Q: What does PET-OMat-S (machine-learned potential) give for Ru7Al2 (P-3m1)?
A: The bulk modulus is 236 GPa.